Computed values

| Compound | Symmetry | Case | Theory | Remark | Result |
|---|---|---|---|---|---|
| Ag14GaSn | Amm2 | V_Ag^{×} center (site 5 of 7), supercell size: 32 atoms | r²SCAN | - | density of states within about 0.4 eV of the Fermi energy 0.291 states/eV per atom |
| Ni5O8 | R-3m | Cu_i^{×} center, supercell size: 26 atoms | GAM | - | density of states within about 0.4 eV of the Fermi energy 0.553 states/eV per atom; electron spin polarization in an energy window around EF 6.93 %; total magnetic moment per cell 6.247 μB; maximum site-projected spin moment 1.197 μB |
| L12 CrPt3 | Pm-3m | Hf_Pt center, site fraction 1/24 | HSE06 | - | density of states within about 0.4 eV of the Fermi energy 0.547 states/eV per atom; electron spin polarization in an energy window around EF 18.50 %; maximum site-projected spin moment 3.482 μB |
| HfPdSn | P6_3mc | Zr_Hf center, site fraction 1/12 | HSE06 | - | density of states within about 0.4 eV of the Fermi energy 0.187 states/eV per atom |
| CaYPt2 | P4/mmm | - | BEEF-vdW | - | density of states within about 0.4 eV of the Fermi energy 0.431 states/eV per atom |
| Sc2RuZn4 | P4/nmm | Zr_Sc center (10-fold site), site fraction 1/8 | PBEsol | - | density of states within about 0.4 eV of the Fermi energy 0.320 states/eV per atom |
| MgY2ScC | P4/mmm | V_Mg^{×} center, supercell size: 40 atoms | HISS | - | density of states within about 0.4 eV of the Fermi energy 0.477 states/eV per atom |
| InTe | Fm-3m | Ag_In center, site fraction 1/16 | HSE06 | - | density of states within about 0.4 eV of the Fermi energy 0.351 states/eV per atom |
| V5P3 | P6_3/mcm | - | OFR2 | - | density of states within about 0.4 eV of the Fermi energy 0.865 states/eV per atom |
| BaSrAu6Ga4 | P6/mmm | - | HSE06 | doubtful | density of states within about 0.4 eV of the Fermi energy 0.386 states/eV per atom |
| skutterudite LaPt4Ge12 | - | - | vdW-DF3-opt2 | - | density of states within about 0.4 eV of the Fermi energy 0.468 states/eV per atom |
| B6C | R-3m | Ga_B center (next to 1 C), site fraction 1/48 | LDA | - | density of states within about 0.4 eV of the Fermi energy 0.145 states/eV per atom |